{"compound": "a-Al2O3 with a surface OH coverage of 7.2 per nm²", "system": "reaction [C6H13S]* + Mo(CO)6 → [C6H13S]Mo(CO)5* + CO at a full inhibitor layer of hexanethiol (bound by HexSH + OH* → C6H13S* + H2O; 4.5 per nm²), simulation cell cross-section 1.11 nm²", "method": "ωB97M-V//r²SCAN+rVV10", "remark": "not checked against measurements; from a constrained structure, not a true saddle; one patch of a glass that a learned potential made; the slab has a lower form", "saddle-point energy relative to the isolated reactants [eV]": 2.65, "activation barrier relative to the adsorbed state [eV]": 3.12}
{"compound": "a-HfO2 with a surface OH coverage of 6.7 per nm²", "system": "reaction O-H* + Hf(NMe2)4 → O-Hf(NMe2)3* + HNMe2 (Hf(NMe2)4 = tetrakis(dimethylamido)hafnium) at a full inhibitor layer of butylamine (bound by BuNH2 + OH* → C4H10N* + H2O; 4.2 per nm²), less one molecule per cell,, simulation cell cross-section 1.19 nm²", "method": "r²SCAN+rVV10", "remark": "not checked against measurements; from a constrained structure, not a true saddle; one patch of a glass that a learned potential made; the top may be a constrained point on the way into the layer", "saddle-point energy relative to the isolated reactants [eV]": -0.42, "inhibitor-induced shift in transition-state energy (inhibited minus uninhibited surface, each at its best site) [eV]": 1.63}